DFT results

compound, symmetry, system, theory, remark, surface energy σ [J/m²]
monoclinic Sn₃AsTe₂, "C2/m, No. 12", "(001)-oriented surface, 6.6 Å film", LDA, doubtful: it includes the strain energy of another functional's geometry, 0.47
tetragonal Ru-Ir-Ni-Al compound RuIr₂NiAl₄, "P4mm, No. 99", "(110)-oriented surface, 4.2 Å film", r²SCAN+rVV10, -, 2.60
YGaGe, P3m1, "(11-20) surface, 10.3 Å film", WC, doubtful: it includes the strain energy of another functional's geometry, 1.05
monoclinic ordered Cd₀.₂Zn₀.₈Se₀.₄Te₀.₆, "Cm, No. 8", "(010)-oriented surface, 8.5 Å film", vdW-DF2, doubtful: it includes the strain energy of another functional's geometry, 0.29
monoclinic AcCN₂F, "P2₁/m, No. 11", "(010)-oriented surface, 6.2 Å film", r2SCAN, -, 0.78
tetragonal Pt-Ni compound Pt₃Ni₅, "P4/mmm, No. 123", "(110)-oriented surface, 7.5 Å film", MACE-MPA-0 (machine-learned potential), -, 2.09
rhombohedral yttrium nitride Y₄N₃, "R-3m, No. 166", "(11-20)-oriented surface, 3.5 Å film", r2SCAN, -, 1.18
tetragonal titanium tungsten germanide Ti₄WGe₃, "I4/mcm, No. 140", "(101)-oriented surface, 6.8 Å film", HSE06, doubtful: it includes the strain energy of another functional's geometry, 2.09
orthorhombic rubidium thallium bromide Rb₂TlBr₃, "Immm, No. 71", "(010)-oriented surface, 10.1 Å film", AM05, doubtful: it includes the strain energy of another functional's geometry, 0.11
cubic Pd-Cu-Al compound PdCuAl₂, "Fm-3m, No. 225", "(110)-oriented surface, 8.5 Å film", PBEsol, -, 1.31
monoclinic sodium bismuth niobium oxide NaBi₂NbO₆, "P2₁/c, No. 14", "(010)-oriented surface, 12.1 Å film", r2SCAN, -, 0.57
Mg3Ru2PtSn3, P-62m, "(10-10) surface, 12.9 Å film", r²SCAN+SOC, doubtful: it includes the strain energy of another functional's geometry, 1.16
rhombohedral Ta-Mo compound Ta₂Mo₃, "R-3m, No. 166", "(0001)-oriented surface, 18.5 Å film", r²SCAN+SOC, -, 3.66
cubic Cr-Al compound Cr₂Al₃, "P4₁32, No. 213", "(001)-oriented surface, 9.7 Å film", PBEsol, doubtful, 2.00
monoclinic Zr₈CN₂, "C2/m, No. 12", "(010)-oriented surface, 11.5 Å film", HSE06, doubtful: it includes the strain energy of another functional's geometry, 2.01
tetragonal Zr-Ag compound Zr₅Ag, "P4/mmm, No. 123", "(101)-oriented surface, 6.1 Å film", MEAM (force field), -, 2.13
tetragonal niobium sulfide Nb₅S₂, "I4/mmm, No. 139", "(110)-oriented surface, 9.5 Å film", BLYP, doubtful: it includes the strain energy of another functional's geometry, 1.04
V8Sn, I4/mmm, "(101) surface, 5.8 Å film", r²SCAN+SOC, doubtful: it includes the strain energy of another functional's geometry, 2.38
NiAg8, I4/mmm, "(110) surface, 18.0 Å film", HSE06, doubtful: it includes the strain energy of another functional's geometry, 0.81
orthorhombic Cr-Ir compound CrIr, "Cmmm, No. 65", "(100)-oriented surface, 11.4 Å film", PBEsol, -, 3.29
KGaH2, Cmcm, "(001) surface, 18.0 Å film", PBEsol, -, 0.63
tetragonal nickel bismuth oxide NiBiO₄, "I4₁md, No. 109", "(100)-oriented surface, 10.0 Å film", PET-OMat-S (machine-learned potential), -, 0.51
InAlPSb, R3m, "(11-20) surface, 8.4 Å film", HSE06, doubtful: it includes the strain energy of another functional's geometry, 0.33
rhombohedral molybdenum nitride Mo₃N₂, "R-3c, No. 167", "(10-11)-oriented surface, 6.2 Å film", r2SCAN, -, 2.12